First-principles data

NaGeSbTe3 in P3m1, #156 by the study of doping limits (r²SCAN+rVV10, against HSE06's band edges) → n-type doping limit below the conduction-band bottom 0.82 eV, p-type doping limit above the valence-band top 0.28 eV
NaGaTe2 in I-42d, #122 by the study of doping limits (r²SCAN+rVV10, against HSE06's band edges) → n-type doping limit below the conduction-band bottom 1.01 eV
CdSnF4 in C2/c, #15 by the study of doping limits (r²SCAN, against HSE06's band edges) → n-type doping limit below the conduction-band bottom 0.90 eV, p-type doping limit above the valence-band top 1.76 eV
RbAg2AsS4 in I222, #23 by the study of doping limits (r²SCAN+rVV10, against HSE06's band edges) → n-type doping limit below the conduction-band bottom 0.90 eV
LiIO2Cl2 in Cmcm, #63 by the study of doping limits (r²SCAN, against HSE06's band edges) → n-type doping limit below the conduction-band bottom 1.40 eV, p-type doping limit above the valence-band top 1.38 eV
Sr2MgTeO6 in C2/m by the study of doping limits (r²SCAN, against HSE06's band edges) → n-type doping limit below the conduction-band bottom 0.63 eV
CuGaCl4 in P-42c, #112 by the study of doping limits (r²SCAN, against HSE06's band edges) → n-type doping limit below the conduction-band bottom 2.15 eV, p-type doping limit above the valence-band top -0.11 eV, higher doping limit 2.15 eV